Compound & Space group & Case & Theory & Remark & Result \\
\hline
interstitial H in amorphous In-Ga-Zn-O with an In:Ga:Zn atomic ratio of 3:1:2 & - & - & HSE & a learned potential made the glass; not checked against measurements; the RPA puts such levels lower in energy & between-sample standard deviation of the +1/-1 thermodynamic transition level, with each charge state at its energetically most favorable site and the -1 state restricted to the hydride 0.08 eV \\
[MoO$_2$(H$_3$SiO$_4$)$_2$(H$_2$O)$_2$] dissolved in water & - & distorted octahedral, singlet, ligand bound by 2 O, protonated at O ×6; ligand, in any protonation state: silicate & B3LYP-D4/C-PCM with no outer waters & - & Mo–O(ligand) distance 1.931 Å; r(Mo-oxo) 1.701 Å; distance from Mo to the nearest coordinated water oxygen 2.363 Å; length of the longest molybdenum–water bond 2.373 Å \\
carborundum (SiC) & P6$_3$mc, no. 186 & single Shockley stacking fault (1SSF) (3,1) on the (0001) plane, 4H, Zhdanov sequence along the outward normal of the Si face & r²SCAN & - & excess volume per unit fault area, ΔV/A 0.001 Å; potential energy offset for electrons across the fault, cation-face side minus anion-face side -0.002 eV \\
Si at the coincidence interface of Cu(111) with Ta-terminated WC-type TaN(0001) & - & one solute atom per 0.66 nm², matched at 4:3 surface cells, rotated by 30°, TaN strained by -0.6% and -0.6% & GGA-PBEsol & the same calculation in r2SCAN missed its lab check; an idealized interface, with no sites tried inside the TaN; the conductor would break within itself first & free-surface minus interface segregation energy per solute atom (Rice-Wang, negative = embrittling), with the solute on the TaN fracture surface 0.35 eV \\
gas-phase dissociative electron attachment e⁻ + Nb(NtBu)(NEt2) → Nb(NEt2)⁻ + NtBu & - & - & ωB97M-V//ωB97X-D3(BJ) & not checked against measurements; a ground state's spin is unsure & thermochemical threshold at 0 K 4.46 eV \\
clean (0001) facet of Ru & - & tricarbonyl(cycloheptatriene)molybdenum adsorbed, A = 1.01 nm², P = 10 Pa & transition-state theory on rev-vdW-DF2//r2SCAN+rVV10 & this method missed its lab check on desorption; the adsorbed molecule has a nearly broken bond & common logarithm of the fraction of sites occupied by the intact molecule at equilibrium at 250 °C, disregarding reactions 0.0 \\
a-In-Ga-O (cation ratio In:Ga = 1:1) & - & In atom (bonded to 4 O; to 5 O without the defect; 2.72 Å from the defect) at an O vacancy (charge +2; the missing O was bonded to 2 In and 1 Ga; nearest metals In at 2.1 Å, In at 2.7 Å, Ga at 3.0 Å, Ga at 3.1 Å and Ga at 3.2 Å) & HSE06 on r2SCAN geometries & such values missed their lab check, which had only other elements; a learned potential made the glass; includes a lasting rearrangement of the glass; the sign means little, as η is near 1 & ¹¹⁵In C_Q -256 MHz \\
aqueous [Pb(C2H2N3)(H2O)4]⁺ & - & square pyramidal, singlet, ligand bound by 1 ring N; ligand, in any protonation state: 1,2,4-triazole & ωB97M-V/SMD//B3LYP-D4 with 12 explicit outer waters & - & total charge on the outer waters from IAO population analysis 0.13 e \\
elementary step CH$_3$N(CH$_3$)CHCHN(CH$_3$)CH$_3$* + * → CH$_3$N(CH$_3$)CHCN(CH$_3$)CH$_3$* + H* on Co(0001) & - & - & harmonic transition-state theory on RPBE//rev-vdW-DF2 & the reactant is unbound in this method, so this means little & 200 °C forward rate constant, log10(k/s⁻¹) 9.1; 300 °C forward rate constant, log10(k/s⁻¹) 9.8; 400 °C forward rate constant, log10(k/s⁻¹) 10.4 \\
amorphous SiOCN with 11 at.% H (Si$_{40}$O$_{40}$N$_{18}$C$_{10}$H$_{14}$ model) & - & reaction Si-C + NH3 → Si-NH2 + H-C of one molecule with one Si-C bond, local environment of one typical 1.86 Å bond: 2 O, 1 N and 1 C around the attacked Si, 2 H and 2 Si around the departing C, with angles of 109°, 110° and 112° to the bond at the latter & r2SCAN on r2SCAN+rVV10 geometries & barely checked against measurements; the glass is a bond-switching model; probably about 0.2 eV too low, to judge by coupled cluster on molecules & ΔE‡ (relative to the separated gas molecule and glass) 2.21 eV; E$_{TS}$ − E(lowest state of the molecule beside the bond) 2.54 eV \\
C dangling bond (backed by three Si, a C adatom over a second-layer C) near the interface of nitrided SiO2 on the polar faces of 4H-SiC & - & 0.5 Å into the amorphous SiO2 from interface 1, the Si face, (0001), of 4H-SiC against nitrided SiO2, total charge 0, reaction: C• + H2 → C-H + H & HSE & one path at one site in one model; this method missed its lab check & forward energy barrier 0.32 eV; reverse reaction barrier 0.42 eV; reaction energy (negative = exothermic) -0.10 eV \\
amorphous Ga-Zn oxide (Ga:Zn = 5:1) & - & O atom (bonded to 2 Ga and 1 Zn; to 3 Ga without the defect; 2.82 Å from the defect) at an O vacancy holding one H (charge +1; as H on metal; the missing O was bonded to 2 Ga and 1 Zn; nearest metals Ga at 1.9 Å, Ga at 2.0 Å, Ga at 3.2 Å, Ga at 3.3 Å and Zn at 3.5 Å) & HSE06 on r2SCAN geometries & such values missed their lab check; a learned potential made the glass & electric quadrupole coupling constant C_Q of the O-17 nucleus 5.48 MHz \\